Calculated properties

formula	symmetry	system	method	remark	result
Ge<sub>4</sub>SSe<sub>3</sub>	P-1	Sn<sub>Se</sub> center, ordered alloy, Wyckoff position 2i, coordinated by 3 Ge at an average distance of 2.57 Å	HSE06	-	distance from the Sn atom to its nearest neighbour, Ge (charge +4) 2.71 Å; displacement of the Sn atom from the lattice site (charge +4) 1.76 Å; distance from the Sn atom to its nearest neighbour, Ge (charge +2) 2.67 Å; displacement of the Sn atom from the lattice site (charge +2) 0.70 Å; distance from the Sn atom to its nearest neighbour, Ge (charge 0) 2.69 Å; displacement of the Sn atom from the lattice site (charge 0) 0.17 Å
InGaZnO<sub>4</sub> (amorphous, surface OH: 6.9 nm⁻²)	-	loss peak (mostly the O-H stretch of weakly hydrogen-bonded OH bonded to two Zn; the higher in wavenumber of 2 such) in the infrared difference spectrum (after less before, reacting groups only, field normal to the surface, 20 cm-1 line width) of the step O-MoO2Cl* + H2O → O-MoO2(OH)* + HCl (earlier: MoO2Cl2 binds at O-H and loses Cl as HCl), 1.2 nm² surface cell	r2SCAN+rVV10	not checked against measurements; one small patch, and a learned potential made the glass; the product may have lower forms	infrared intensity lost (per cell, as that of one line of the same height) 13 km/mol
otherwise H-passivated 4H-SiC(000-1)	-	reaction GeH4(g) → GeH3* + H* (dissociative adsorption) at two neighbouring top atoms (bare C and bare C), 0.98 nm² supercell	HSE06-D3(BJ)//r2SCAN+rVV10	not checked against measurements	adsorption energy before reaction (negative if bound) -0.38 eV; reaction energy (from the separated reactants to the product) -4.48 eV
silicon at the coincidence-lattice interface of iridium (111) with the aluminum-terminated (0001) face of α-phase Al<sub>2</sub>O<sub>3</sub>	-	Γ = 1/0.77 atoms/nm², 3:1 interface supercell, twisted by 30°, Al<sub>2</sub>O<sub>3</sub> lattice strained -1.1% and -1.1%	r2SCAN	not checked against measurements; an idealized interface, with no sites tried inside the Al2O3; the cell's two interfaces act on each other across the thin layer	free-surface segregation energy from a substitutional site in bulk Ir (negative if bound) (solute on the Ir fracture surface) -0.98 eV
bare C54-TiSi2(001)	-	C atom (bonded to 3 H and N; one of 6 alike) of intact adsorbed HfCp(NMe2)3, coverage 0.64 per nm²	r2SCAN ΔSCF on r2SCAN+rVV10 geometries	not checked against measurements; the thin slab distorts; the surface is metastable, as it has a lower form; partly dissociated, with a bond stretched by over 18%; at best metastable, as a reacted form is lower	core-level C 1s binding-energy shift (relative to C bonded to 3 H and N in gaseous HfCp(NMe2)3, after adding the adsorbate-free surface's work function) -1.29 eV; initial-state part of the C 1s shift (relative to C bonded to 3 H and N in gaseous HfCp(NMe2)3, after adding the adsorbate-free surface's work function) 0.75 eV; final-state (screening) part of the C 1s shift (relative to C bonded to 3 H and N in gaseous HfCp(NMe2)3, after adding the adsorbate-free surface's work function) -2.04 eV
an extra Co atom in amorphous SnO2	-	mean over cells' lowest sites	r2SCAN+rVV10 on r2SCAN geometries	not checked against measurements; a learned potential made the glass	transition level above valence band (+3/+2) 0.51 eV
α-quartz SiO<sub>2</sub>(10-10) with 7.6 vicinal silanols per nm²	-	band of the O-H stretch of weakly hydrogen-bonded OH bonded to Si (3 modes per cell) at the reacting site before the step O-H* + HfCl4 → O-HfCl3* + HCl, 1.3 nm² surface cell	PBEsol	-	mean length of the stretching bonds 0.989 Å
silicon	-	substitutional Au atom paired with an interstitial vanadium atom, μ<sub>tot</sub>(q = +1) = 1 μB, μ<sub>tot</sub>(q = 0) = 2 μB	r2SCAN	may be a broken-symmetry spin state; such values missed their lab check	emission width at 0 K (electron capture at charge +1) 0.06 eV; emission width at 0 K (hole capture at charge 0) 0.04 eV
Ni(111) with an adatom	-	reaction Ni(PF3)3* + PF3(g) → Ni(PF3)4* at the added Ni atom (originally bonded to 3 Ni), 1.30 nm² supercell	r2SCAN+rVV10	not checked against measurements; a state may be metastable	reaction energy of the ligand's uptake 0.47 eV
splitting of surface-bound SiH<sub>3</sub>Cl into adsorbed SiH<sub>2</sub>Cl and one hydrogen adatom on the silicon-terminated (112) face of tetragonal WSi<sub>2</sub> precovered with 18.5 tungsten atoms per square nanometer	-	supercell area of 1.24 nm²	RPBE//rev-vdW-DF2	the surface itself rearranges; the layer rearranges into a higher form than its reference, and a lower one may exist; the layer is metastable; only an estimate, as no saddle converged; a reactant or product has no intact minimum	energy of the transition state relative to the gas-phase reactant -1.96 eV
rutile SnO2	P42/mnm	Mn on Sn's site, charge -1, spin 2, about C2h symmetry, nucleus: Sn with 6 O at 2.06 to 2.10 Å, 3.66 Å from the atom with the most spin, mean of 2 alike	HSE06	the isotropic part lacks core polarization	isotropic ¹¹⁹Sn hyperfine coupling a -19.3 MHz; axial ¹¹⁹Sn hyperfine coupling b (A∥ = a + 2b) -0.79 MHz
amorphous In-Ga-Zn-O (In:Ga:Zn = 2:1:3)	-	O atom (bonded to 1 In and 3 Zn at 1.95 to 2.20 Å), pristine structure from quench run 4	r2SCAN with semicore states	such values missed their lab check; a learned potential made the glass	quadrupole coupling C_Q of ¹⁷O -3.37 MHz
amorphous In-Ga oxide (In:Ga = 1:2)	-	Ga atom (neighbours O at 1.84, 1.88, 1.95 and 1.97 Å; H at 1.80 Å; nearest metal Ga at 2.76 Å; 1.8 Å from the defect) at interstitial H (charge -1; as H on metal; nearest metals Ga at 1.8 Å, In at 2.0 Å, In at 2.1 Å, Ga at 3.0 Å and Ga at 3.6 Å)	HSE06 on r2SCAN geometries	such values missed their lab check; a learned potential made the glass; usually not the lowest form at this charge	quadrupole coupling C_Q of ⁷¹Ga -19.1 MHz; field-gradient asymmetry η 0.38
amorphous GaZnO_x (Ga/Zn = 1/2)	-	O atom (neighbours Zn at 1.94 Å (which has 5 O), Ga at 1.96 Å (3 O), Zn at 2.02 Å (4 O), Zn at 2.13 Å (4 O); 2.02 Å from the defect) at an O vacancy holding one H (charge -1; as H on metal; the missing O was bonded to 1 Ga and 2 Zn; nearest metals Zn at 1.3 Å, Zn at 2.0 Å, Ga at 2.7 Å, Ga at 3.2 Å and Ga at 3.4 Å)	LAK ΔSCF on r2SCAN geometries	not checked against measurements; a learned potential made the glass; metals trap two of the electrons, and in HSE06 such forms are almost never as stable as charge +1; without the cell's charged background, about 0.2 eV higher per unit of positive charge	core-level O 1s binding-energy shift (relative to its element's mean in the defect-free film) -0.61 eV
Al_1 on Os(0001)	-	-	PBEsol	the same calculation in r2SCAN+rVV10 missed its lab check on metal adatoms	adsorption energy from the free atom (negative if bound) -4.540 eV
amorphous AlOF	-	ligand transfer F* + Zn(C2H5)2 → C2H5* + ZnF(C2H5), which hands C2H5 to a top Al atom (originally bonded to 4 F and 2 O), 1.39 nm² cell	r2SCAN+rVV10	this method missed its lab check on barriers; one site of one small amorphous model; the starting site has a lower form	activation barrier (from the adsorbed state) 0.88 eV; transition-state energy (relative to the separated reactants) 0.09 eV; reverse barrier (from the adsorbed products) 0.22 eV
boron phosphide	F-43m	shear plane (111), shear direction [1-10], remaining stresses zero	r2SCAN	-	shortest B-P distance (among the unstrained crystal's neighbours, at the highest stress) 1.9 Å; longest B-P distance (among the unstrained crystal's neighbours, at the highest stress) 2.09 Å
Pca2₁ HfO<sub>2</sub> with 6.25% Lu on cation sites, compensated by vacancies on 1.56% of O sites	-	(001) film, -2% biaxial strain, Hf<sub>30</sub>Lu<sub>2</sub>O<sub>63</sub> SQS cell, homogeneous polarization switching via Pbcm with O crossing the cation planes	HSE06 on r2SCAN+rVV10 geometries	not checked against measurements	switching barrier 167.2 meV per formula unit
gaseous ZnEt2(NCMe)	-	name: (acetonitrile)diethylzinc	G0W0@ωB97X-D3(BJ)//ωB97X-D3(BJ)	not checked against measurements	binding energy of occupied level 2 (counted from the highest, with levels of like energy grouped) 9.5 eV; binding energy of occupied level 3 (counted from the highest, with levels of like energy grouped) 11.5 eV; binding energy of occupied level 4 (counted from the highest, with levels of like energy grouped) 11.6 eV; binding energy of occupied level 5 (counted from the highest, with levels of like energy grouped) 11.8 eV; binding energy of occupied level 6 (counted from the highest, with levels of like energy grouped) 12.0 eV; binding energy of occupied level 7 (counted from the highest, with levels of like energy grouped) 13.1 eV
amorphous In-Ga-Zn oxide (In:Ga:Zn = 1:3:6)	-	O atom (bonded to 2 Ga and 1 Zn at 1.85 to 1.99 Å), defect-free, quenched sample 7	r2SCAN with semicore states	such values missed their lab check; a learned potential made the glass	quadrupole coupling C_Q of ¹⁷O 5.95 MHz
Zr(CH<sub>2</sub>)(CH<sub>3</sub>)(ads) → Zr(CH<sub>3</sub>)(ads) + CH<sub>2</sub>(ads) on Al-terminated ZrAl3-type ZrAl<sub>3</sub>(110)	-	-	optB88-vdW//rev-vdW-DF2	the same calculation in rev-vdW-DF2 missed its lab check; the saddle has no imaginary mode on a rigid slab	activation barrier from the adsorbed reactant 0.86 eV
platinum dialuminide	Fm-3m	Sb diffusion by exchange with a vacancy, Al-site substitutional–vacancy pair, vacancy also on the Al site	optB86b-vdW on r2SCAN geometries	the same calculation in r2SCAN missed its lab check	activation energy of diffusion at a fixed vacancy concentration 0.85 eV
amorphous InGaO_x (In/Ga = 2/1)	-	O atom (neighbours Ga at 1.84 Å (which has 4 O), In at 2.18 Å (6 O), In at 2.20 Å (5 O); 2.19 Å from the defect) at an O vacancy (charge +2; the missing O was bonded to 2 In and 1 Ga; nearest metals In at 2.0 Å, In at 2.1 Å, Ga at 2.4 Å, In at 2.9 Å and Ga at 3.4 Å)	r2SCAN	such values missed their lab check; a learned potential made the glass; includes a lasting rearrangement of the glass	quadrupole coupling C_Q of ¹⁷O 5.19 MHz; field-gradient asymmetry η 0.15
Si-H cleavage, SiH(GeH<sub>3</sub>)<sub>2</sub>-H cluster for SiGe, HF<sub>2</sub>⁻ with NH<sub>4</sub>⁺, aqueous	-	reactants plus 3 explicit H2O, preformed etchant complex conc. 1 M, associative mechanism	PBE0-D3(BJ)/SMD//B3LYP-D4	this method missed its lab check	Gibbs energy of the reactant complex relative to the separated reactants (25 °C) 24.6 kJ/mol; Gibbs energy of the first transition state relative to the separated reactants (Si-F forms and 2 H transfers, 25 °C) 73.7 kJ/mol; Gibbs energy of the intermediate relative to the separated reactants (adduct, 25 °C) 61.7 kJ/mol; Gibbs energy of the second transition state relative to the separated reactants (Si-H breaks and H transfer, 25 °C) 81.0 kJ/mol; Gibbs energy of the product complex relative to the separated reactants (25 °C) -23.9 kJ/mol